DFT results

compound & space group & case & theory & result & measured \\
\hline
hcp zinc & - & - & DFT-PBEsol & length of lattice vector a 2.614 Å; lattice parameter c 4.790 Å; theoretical density 7.663 g/cm^3; average nearest-neighbor distance 2.614 Å; shortest Zn nearest-neighbour distance 2.614 Å; d$_{max}$ from Zn to its first coordination shell 2.831 Å & a = 2.66, c = 4.95 Å (hcp), density = 7.14 g/cm³ (distorted hcp, 298 K) \\
As$_{3}$GaIn$_{2}$ & No. 119 & (001) biaxial strain, ε = +1.5% & DFT-PBEsol & length of lattice vector a 4.267 Å; lattice parameter c 17.59 Å; theoretical density 5.435 g/cm^3; average nearest-neighbor distance 2.568 Å; shortest As nearest-neighbour distance 2.508 Å; d$_{max}$ from As to its first coordination shell 2.634 Å & - \\
La12Ni6Cd & Im-3 & - & DFT-PBE & length of lattice vector a 10.22 Å & - \\
GeO$_{8}$Si$_{3}$ & No. 10 & (001) biaxial strain, ε = +3% & DFT-PBEsol & length of lattice vector a 4.375 Å; lattice parameter b 2.816 Å; lattice parameter c 8.291 Å; theoretical density 4.632 g/cm^3; average nearest-neighbor distance 1.817 Å; shortest Ge nearest-neighbour distance 1.870 Å & - \\
Ag (silver) & No. 166 & under an applied pressure of 8 GPa & DFT-r2SCAN & length of lattice vector a 2.847 Å; lattice parameter c 20.86 Å; theoretical density 11.01 g/cm^3; average nearest-neighbor distance 2.841 Å; shortest Ag nearest-neighbour distance 2.841 Å; d$_{max}$ from Ag to its first coordination shell 2.847 Å & Ag (phase not stated) at ambient pressure: density = 10.5 g/cm³ (293 K, cubic) \\
EuGeRu$_{2}$ & No. 194 & - & PBE+U & length of lattice vector a 5.595 Å; lattice parameter c 16.26 Å & - \\
Cl$_{4}$CsSc & No. 137 & - & DFT-PBEsol & length of lattice vector a 7.135 Å; lattice parameter c 8.781 Å; theoretical density 2.375 g/cm^3; average nearest-neighbor distance 2.524 Å; shortest Cl nearest-neighbour distance 2.322 Å; d$_{max}$ from Cl to its first coordination shell 2.322 Å & - \\
HfO$_{6}$Pb$_{2}$Zr & No. 123 & under an applied pressure of 12 GPa & DFT (LDA) & length of lattice vector a 4.019 Å; lattice parameter c 8.040 Å; theoretical density 9.975 g/cm^3; average nearest-neighbor distance 2.171 Å; shortest Zr nearest-neighbour distance 2.009 Å; d$_{max}$ from Zr to its first coordination shell 2.022 Å & - \\
S$_{3}$SeSn$_{2}$ & No. 156 & under an applied pressure of 0.5 GPa & PBE+D3(BJ) & length of lattice vector a 3.704 Å; lattice parameter c 11.58 Å; theoretical density 4.981 g/cm^3; average nearest-neighbor distance 2.609 Å; shortest Se nearest-neighbour distance 2.688 Å; d$_{max}$ from Se to its first coordination shell 2.688 Å & - \\
SnSi4C5 & P3m1 & - & DFT-PBEsol & length of lattice vector a 3.175 Å; lattice parameter c 13.07 Å; theoretical density 4.238 g/cm^3; average nearest-neighbor distance 1.903 Å; shortest C nearest-neighbour distance 1.845 Å; d$_{max}$ from C to its first coordination shell 2.050 Å & - \\
HfSi$_{4}$Ti$_{3}$ & No. 47 & - & DFT-PBEsol & length of lattice vector a 3.661 Å; lattice parameter b 4.270 Å; lattice parameter c 7.608 Å; theoretical density 6.065 g/cm^3; average nearest-neighbor distance 2.620 Å; shortest Hf nearest-neighbour distance 2.690 Å & - \\
Al$_{4}$Co & No. 12 & under an applied pressure of 10 GPa & DFT (LDA) & length of lattice vector a 8.909 Å; lattice parameter b 2.674 Å; lattice parameter c 6.365 Å; theoretical density 4.313 g/cm^3; average nearest-neighbor distance 2.451 Å; average of the 12 shortest interatomic distances from the Co site 2.559 Å & - \\